Simulation summary

r2SCAN+D3(BJ)+SOC run on ordered HfPtSe2.5Te1.5 [Pm, #6] finished: D(E) averaged from about 0.4 eV below to about 0.4 eV above EF = 0.214 states/eV per atom
HSE03 run on L12 AuCu3 [Pm-3m, #221] finished: D(E) averaged from about 0.4 eV below to about 0.4 eV above EF = 0.236 states/eV per atom
HISS run on In2BiSe [Fddd, #70] finished: D(E) averaged from about 0.4 eV below to about 0.4 eV above EF = 0.252 states/eV per atom
hybrid DFT (HSE06) run on Ag2V3S6Te [P-62m, #189], nitrogen substituting for sulfur (4-fold site), 16.7% N finished: D(E) averaged from about 0.4 eV below to about 0.4 eV above EF = 0.294 states/eV per atom
DFT-PBEsol run on CuFe2S3 [Pnma], P substituting for S (next to 2 Cu and 2 Fe), 1 in 12 (remark: doubtful: the run may have ended in a false, metastable or unconverged electronic or spin state) finished: D(E) averaged from about 0.4 eV below to about 0.4 eV above EF = 0.701 states/eV per atom
r2SCAN+rVV10 run on K2VFCl4 [P4/mmm, #123], neutral vacancy on the fluorine sublattice, 32-atom cell finished: D(E) averaged from about 0.4 eV below to about 0.4 eV above EF = 0.292 states/eV per atom, spin polarisation near the Fermi level = 100 %, total magnetic moment per cell = 9 μB, maximum local spin moment = 1.804 μB
r2SCAN+SOC run on CuSbTe [P213, #198], phosphorus substituting for tellurium, 1 in 8 finished: D(E) averaged from about 0.4 eV below to about 0.4 eV above EF = 0.453 states/eV per atom
DFT (LDA) run on Ru4Rh3 [P63/m], neutral Rh vacancy, 28-atom cell finished: D(E) averaged from about 0.4 eV below to about 0.4 eV above EF = 1.047 states/eV per atom
DFT (r2SCAN) run on LaPtPdIn [P-6m2, #187], gold substituting for platinum, 1 in 8 finished: D(E) averaged from about 0.4 eV below to about 0.4 eV above EF = 0.482 states/eV per atom
DFT (LDA) run on Zr2CuAs4 [P-4m2, #115] finished: D(E) averaged from about 0.4 eV below to about 0.4 eV above EF = 0.274 states/eV per atom
DFT-PBEsol run on La3Ni8Au [Cm, #8], neutral vacancy on the lanthanum sublattice (next to 3 Au, 1 La and 12 Ni), 36-atom cell (remark: doubtful: a label or description may not fit the structure that was computed) finished: D(E) averaged from about 0.4 eV below to about 0.4 eV above EF = 0.866 states/eV per atom
DFT-PBEsol run on Ta5Si3 [Fmmm, #69], zinc substituting for silicon (9-fold site), 1 in 12 finished: D(E) averaged from about 0.4 eV below to about 0.4 eV above EF = 0.306 states/eV per atom
DFT (LDA) run on Zr2Ti2VN5 [R3m, #160], sulfur substituting for nitrogen (next to 3 V and 3 Zr), 1 in 20 finished: D(E) averaged from about 0.4 eV below to about 0.4 eV above EF = 0.426 states/eV per atom
DFT (r2SCAN) run on Zr2AgAl [P4/mmm, #123], zinc substituting for aluminum, 1 in 8 finished: D(E) averaged from about 0.4 eV below to about 0.4 eV above EF = 0.738 states/eV per atom
BEEF-vdW run on La5Sb3Br [P63/mcm, #193], neutral vacancy on the lanthanum sublattice (8-fold site), 36-atom cell finished: D(E) averaged from about 0.4 eV below to about 0.4 eV above EF = 0.876 states/eV per atom
DFT (r2SCAN) run on hexagonal Mn3Ge [P63/mmc], Cu substituting for Ge, 1 in 6 finished: D(E) averaged from about 0.4 eV below to about 0.4 eV above EF = 0.754 states/eV per atom, spin polarisation near the Fermi level = -41.80 %, total magnetic moment per cell = 64.92 μB, maximum local spin moment = 3.741 μB
DFT (LDA) run on Y2CoNi4Ge3 [P-4m2, #115], aluminum substituting for germanium (5-fold site), 1 in 9 finished: D(E) averaged from about 0.4 eV below to about 0.4 eV above EF = 0.853 states/eV per atom, spin polarisation near the Fermi level = -18.67 %, total magnetic moment per cell = 5.511 μB, maximum local spin moment = 1.378 μB
r2SCAN+SOC run on Ti6Ge2Si [P31m, #157], neutral titanium on the germanium site, 54-atom cell finished: D(E) averaged from about 0.4 eV below to about 0.4 eV above EF = 0.671 states/eV per atom
DFT (r2SCAN) run on AgCu3 [P4/mmm, #123], neutral vacancy on the copper sublattice (next to 12 Cu), 32-atom cell finished: D(E) averaged from about 0.4 eV below to about 0.4 eV above EF = 0.282 states/eV per atom
DFT-PBEsol run on YNi4In [F-43m, #216], neutral nitrogen interstitial, 24-atom cell finished: D(E) averaged from about 0.4 eV below to about 0.4 eV above EF = 0.773 states/eV per atom
DFT-PBEsol run on Sn3Si5CGe7 [Cm] finished: D(E) averaged from about 0.4 eV below to about 0.4 eV above EF = 0.120 states/eV per atom
HSE12s run on La6CO5 [C2/m], neutral H interstitial, 36-atom cell finished: D(E) averaged from about 0.4 eV below to about 0.4 eV above EF = 0.275 states/eV per atom
DFT (r2SCAN) run on Th5Pb4 [P63/mcm, #193], antimony substituting for lead (9-fold site), 1 in 16 finished: D(E) averaged from about 0.4 eV below to about 0.4 eV above EF = 0.748 states/eV per atom
AM05 run on Mg8YAg4 [C2/m, #12], neutral magnesium on the silver site, 26-atom cell finished: D(E) averaged from about 0.4 eV below to about 0.4 eV above EF = 0.492 states/eV per atom
HSE12 run on La2Pd2Zn [C2/m, #12] finished: D(E) averaged from about 0.4 eV below to about 0.4 eV above EF = 0.507 states/eV per atom
DFT-PBEsol run on Ta8CuN9 [R3m], close pair finished: D(E) averaged from about 0.4 eV below to about 0.4 eV above EF = 0.256 states/eV per atom, defect–defect interaction energy (negative if attractive) = -0.931 eV
MS-B86bl run on Ti5Si3O [P63/mcm, #193] finished: D(E) averaged from about 0.4 eV below to about 0.4 eV above EF = 0.509 states/eV per atom
OFR2 run on Ca3La2 [R-3m, #166], neutral calcium self-interstitial, 35-atom cell finished: D(E) averaged from about 0.4 eV below to about 0.4 eV above EF = 1.368 states/eV per atom
r2SCAN+SOC run on WAl12 [Im-3, #204], titanium substituting for tungsten, 1 in 4 finished: D(E) averaged from about 0.4 eV below to about 0.4 eV above EF = 0.389 states/eV per atom
DFT (r2SCAN) run on LaNb2Ni9 [C2/m] finished: D(E) averaged from about 0.4 eV below to about 0.4 eV above EF = 1.085 states/eV per atom
LDA (VWN) run on W2Cr2CN3 [P-6m2] finished: D(E) averaged from about 0.4 eV below to about 0.4 eV above EF = 0.571 states/eV per atom
BEEF-vdW run on Fe3IrAl4 [P4/mmm, #123] finished: D(E) averaged from about 0.4 eV below to about 0.4 eV above EF = 0.878 states/eV per atom, spin polarisation near the Fermi level = -51.68 %, maximum local spin moment = 0.808 μB